crystal  symmetry  functional  remark  result
CoSb2O6  P-31m  r2SCAN+U  -  stiffness coefficient c11 312 GPa; stiffness coefficient c12 154 GPa; stiffness coefficient c13 75.8 GPa; stiffness coefficient c33 164 GPa; stiffness coefficient c44 52.8 GPa; stiffness coefficient c15 -12.8 GPa
monoclinic AgAuSe2  C2/m  r2SCAN  -  stiffness coefficient c44 26.3 GPa; stiffness coefficient c55 9.5 GPa; stiffness coefficient c66 3.2 GPa; stiffness coefficient c15 -10.5 GPa; stiffness coefficient c25 5.5 GPa; stiffness coefficient c35 1.7 GPa
C9H13CuIN9S3  P-1  r2SCAN+rVV10  -  stiffness coefficient c44 7.9 GPa; stiffness coefficient c55 4.8 GPa; stiffness coefficient c66 7.6 GPa; stiffness coefficient c14 -0.8 GPa; stiffness coefficient c15 -0.2 GPa; stiffness coefficient c16 -1.4 GPa
monoclinic Pd6CuAg2  C2/m  r2SCAN  -  stiffness coefficient c44 74.7 GPa; stiffness coefficient c55 43.1 GPa; stiffness coefficient c66 75.5 GPa; stiffness coefficient c15 22.5 GPa; stiffness coefficient c25 1.7 GPa; stiffness coefficient c35 -21.7 GPa
trigonal Rh2Ir7  P-31m  r2SCAN  -  stiffness coefficient c11 684 GPa; stiffness coefficient c12 209 GPa; stiffness coefficient c13 184 GPa; stiffness coefficient c33 703 GPa; stiffness coefficient c44 203 GPa; stiffness coefficient c15 39.9 GPa
monoclinic C2H6O6P2Pu  P21/c  r2SCAN+rVV10  -  stiffness coefficient c44 19.4 GPa; stiffness coefficient c55 7.9 GPa; stiffness coefficient c66 6.2 GPa; stiffness coefficient c15 1.4 GPa; stiffness coefficient c25 -4.8 GPa; stiffness coefficient c35 0.8 GPa
triclinic AlSb2Se2Cl4  P-1  r2SCAN+rVV10  -  stiffness coefficient c11 22.5 GPa; stiffness coefficient c12 8.8 GPa; stiffness coefficient c13 6.5 GPa; stiffness coefficient c22 24.9 GPa; stiffness coefficient c23 12.0 GPa; stiffness coefficient c33 27.7 GPa
monoclinic Ba6Sb2PN  P21/c  r2SCAN+rVV10  -  stiffness coefficient c46 2.1 GPa
monoclinic Nb2Cr3B4  P21/c  r2SCAN  -  stiffness coefficient c46 2.5 GPa
tetragonal La5Mg4In4  I4/m  r2SCAN  elastically unstable  stiffness coefficient c16 9.5 GPa
monoclinic Ca4Zn3Ga5  Pm  r2SCAN  -  stiffness coefficient c11 101 GPa; stiffness coefficient c12 21.0 GPa; stiffness coefficient c13 29.3 GPa; stiffness coefficient c22 128 GPa; stiffness coefficient c23 37.2 GPa; stiffness coefficient c33 101 GPa
triclinic C30H28CuN8O6S2  P-1  r2SCAN+rVV10  -  stiffness coefficient c45 1.6 GPa; stiffness coefficient c46 0.0 GPa; stiffness coefficient c56 -0.7 GPa
monoclinic La2Y3S4  C2/m  r2SCAN  -  stiffness coefficient c44 36.8 GPa; stiffness coefficient c55 44.3 GPa; stiffness coefficient c66 59.1 GPa; stiffness coefficient c15 -3.3 GPa; stiffness coefficient c25 -10.4 GPa; stiffness coefficient c35 20.5 GPa
monoclinic SrSn(PO4)2  C2/m  r2SCAN  -  stiffness coefficient c11 107 GPa; stiffness coefficient c12 50.4 GPa; stiffness coefficient c13 26.8 GPa; stiffness coefficient c22 224 GPa; stiffness coefficient c23 64.6 GPa; stiffness coefficient c33 132 GPa
triclinic CuSe6F2  P-1  r2SCAN+rVV10  -  stiffness coefficient c11 22.4 GPa; stiffness coefficient c12 18.7 GPa; stiffness coefficient c13 8.5 GPa; stiffness coefficient c22 45.1 GPa; stiffness coefficient c23 21.1 GPa; stiffness coefficient c33 70.8 GPa
hexagonal Sc3Cu3Ge2Si  P-62m  r2SCAN  -  stiffness coefficient c11 205 GPa; stiffness coefficient c12 59.6 GPa; stiffness coefficient c13 75.8 GPa; stiffness coefficient c33 220 GPa; stiffness coefficient c44 95.8 GPa
triclinic PtSi3P2  P1  r2SCAN  -  stiffness coefficient c45 -9.3 GPa; stiffness coefficient c46 -23.7 GPa; stiffness coefficient c56 6.7 GPa
orthorhombic NaCdVO4  Cmcm  r2SCAN  -  stiffness coefficient c11 87.8 GPa; stiffness coefficient c12 18.2 GPa; stiffness coefficient c13 38.1 GPa; stiffness coefficient c22 108 GPa; stiffness coefficient c23 68.2 GPa; stiffness coefficient c33 200 GPa
triclinic ScTaNb4  P-1  r2SCAN  -  stiffness coefficient c44 37.8 GPa; stiffness coefficient c55 27.0 GPa; stiffness coefficient c66 28.0 GPa; stiffness coefficient c14 10.4 GPa; stiffness coefficient c15 -5.2 GPa; stiffness coefficient c16 1.6 GPa
orthorhombic Y4RhCu3  Pmm2  r2SCAN  -  stiffness coefficient c44 34.2 GPa; stiffness coefficient c55 20.4 GPa; stiffness coefficient c66 32.2 GPa
Ba2Mg2P3  C2/m  r2SCAN+rVV10  -  stiffness coefficient c46 -2.9 GPa
C40 MoSi2  -  r2SCAN  -  stiffness coefficient c11 441 GPa; stiffness coefficient c12 75.9 GPa; stiffness coefficient c13 129 GPa; stiffness coefficient c33 448 GPa; stiffness coefficient c44 157 GPa
BaLaCuO4  I4mm  r2SCAN  -  stiffness coefficient c11 240 GPa; stiffness coefficient c12 72.4 GPa; stiffness coefficient c13 91.5 GPa; stiffness coefficient c33 154 GPa; stiffness coefficient c44 64.7 GPa; stiffness coefficient c66 70.5 GPa
monoclinic Y3ScC2  C2/m  r2SCAN+rVV10  -  stiffness coefficient c11 89.6 GPa; stiffness coefficient c12 39.8 GPa; stiffness coefficient c13 61.1 GPa; stiffness coefficient c22 168 GPa; stiffness coefficient c23 30.4 GPa; stiffness coefficient c33 110 GPa